{"compound": "amorphous InGaZnO4", "system": "O atom (bonded to 1 In, 1 Ga and 1 Zn; 2.49 Å from the defect) at interstitial H (charge -1; as H on metal; nearest metals In at 1.7 Å, Ga at 2.4 Å, In at 2.6 Å, In at 3.1 Å and In at 3.2 Å)", "method": "LAK on r2SCAN geometries", "remark": "such values missed their lab check; a learned potential made the glass; usually not the lowest form at this charge", "quadrupole coupling C_Q of ¹⁷O [MHz]": 4.28}